r2SCAN meta-GGA run on orthorhombic Cu2SnSeS2 (Cmc21) finished: permittivity at 633 nm (ε1) = 9.1, permittivity at 633 nm (ε2) = 8.2
r2SCAN meta-GGA run on trigonal Fe2Ni (P-3m1) finished: permittivity at 633 nm (ε1) = -7.3, permittivity at 633 nm (ε2) = 21
r2SCAN meta-GGA run on orthorhombic VMo11 (Immm) finished: permittivity at 633 nm (ε1) = -0.77, permittivity at 633 nm (ε2) = 31
r2SCAN meta-GGA run on rhombohedral Y4Ru2Zn (R-3m) finished: permittivity at 633 nm (ε1) = -0.48, permittivity at 633 nm (ε2) = 21
r2SCAN meta-GGA run on trigonal Ca2InGa6 (P-3m1) finished: permittivity at 633 nm (ε1) = -15, permittivity at 633 nm (ε2) = 28
r2SCAN meta-GGA run on hexagonal Sc2AuC (P63/mmc) finished: permittivity at 633 nm (ε1) = 17, permittivity at 633 nm (ε2) = 18
r2SCAN meta-GGA run on tetragonal Ta6NbRu (I4/mmm) finished: permittivity at 633 nm (ε1) = -2.3, permittivity at 633 nm (ε2) = 23
r2SCAN meta-GGA run on orthorhombic BaCaCuSi3 (Fmmm) finished: permittivity at 633 nm (ε1) = 10, permittivity at 633 nm (ε2) = 10
r2SCAN meta-GGA run on Sr2MgAu2 (C2/m) finished: permittivity at 633 nm (ε1) = -11, permittivity at 633 nm (ε2) = 10
r2SCAN meta-GGA run on hexagonal SrCu4Ga6 (P-6m2) finished: permittivity at 633 nm (ε1) = -17, permittivity at 633 nm (ε2) = 25
r2SCAN+rVV10 run on rhombohedral La3N2 (R-3m) finished: permittivity at 633 nm (ε1) = -0.59, permittivity at 633 nm (ε2) = 6.4
r2SCAN meta-GGA run on trigonal MgGeP (P-3m1) finished: permittivity at 633 nm (ε1) = 8.8, permittivity at 633 nm (ε2) = 2.2
r2SCAN meta-GGA run on orthorhombic PrPtGa (Pnma) finished: permittivity at 633 nm (ε1) = -3.0, permittivity at 633 nm (ε2) = 13
r2SCAN meta-GGA run on tetragonal Ti2CrNi9 (P4/mmm) finished: permittivity at 633 nm (ε1) = 4.2, permittivity at 633 nm (ε2) = 47
r2SCAN meta-GGA run on Ca3MgZn3 (C2/m) finished: permittivity at 633 nm (ε1) = -13, permittivity at 633 nm (ε2) = 7.7
r2SCAN+rVV10 run on cubic thorium monoantimonide (Pm-3m) finished: permittivity at 633 nm (ε1) = 16, permittivity at 633 nm (ε2) = 17
r2SCAN meta-GGA run on cubic Nb3Ni20B6 (Fm-3m) finished: permittivity at 633 nm (ε1) = -3.3, permittivity at 633 nm (ε2) = 33
r2SCAN meta-GGA run on tetragonal Nb5Ga3 (I4/mcm) finished: permittivity at 633 nm (ε1) = 5.9, permittivity at 633 nm (ε2) = 23
r2SCAN meta-GGA run on tetragonal TaIrAl2 (P4/mmm) finished: permittivity at 633 nm (ε1) = 1.7, permittivity at 633 nm (ε2) = 25
r2SCAN meta-GGA run on rhombohedral Cu3Ag (R-3m) finished: permittivity at 633 nm (ε1) = -11, permittivity at 633 nm (ε2) = 6.5
r2SCAN meta-GGA run on orthorhombic Sr2LaZn3 (Cmmm) finished: permittivity at 633 nm (ε1) = -6.6, permittivity at 633 nm (ε2) = 15
r2SCAN meta-GGA run on orthorhombic Ca3Ag2Ga9 (Immm) finished: permittivity at 633 nm (ε1) = -4.4, permittivity at 633 nm (ε2) = 36
r2SCAN+rVV10 run on hexagonal ordered YTe0.25Se0.75 (P63/mmc) finished: permittivity at 633 nm (ε1) = -7.7, permittivity at 633 nm (ε2) = 4.3
r2SCAN meta-GGA run on tetragonal Hf4GaSi (P4/mcc) finished: permittivity at 633 nm (ε1) = 2.9, permittivity at 633 nm (ε2) = 14
r2SCAN+rVV10 run on monoclinic BaPtAs2 (P2/m) finished: permittivity at 633 nm (ε1) = 3.5, permittivity at 633 nm (ε2) = 18
r2SCAN meta-GGA run on orthorhombic BaIrIn2 (Cmcm) finished: permittivity at 633 nm (ε1) = -3.4, permittivity at 633 nm (ε2) = 14
r2SCAN meta-GGA run on tetragonal La2ZnP4 (P-4m2) finished: permittivity at 633 nm (ε1) = 4.7, permittivity at 633 nm (ε2) = 6.3
r2SCAN meta-GGA run on hexagonal CaLaRh4In2 (P-6m2) finished: permittivity at 633 nm (ε1) = -3.9, permittivity at 633 nm (ε2) = 20
r2SCAN meta-GGA run on rhombohedral Ba3Mg7Al2 (R-3m) finished: permittivity at 633 nm (ε1) = -7.1, permittivity at 633 nm (ε2) = 16
r2SCAN meta-GGA run on tetragonal La2Rh4AuSb3 (P-4m2) finished: permittivity at 633 nm (ε1) = 3.2, permittivity at 633 nm (ε2) = 15
r2SCAN meta-GGA run on hexagonal CaRh6Sn3Si (P-6m2) finished: permittivity at 633 nm (ε1) = -0.75, permittivity at 633 nm (ε2) = 19
r2SCAN meta-GGA run on orthorhombic AgIn5Ga2 (Cmcm) finished: permittivity at 633 nm (ε1) = -37, permittivity at 633 nm (ε2) = 20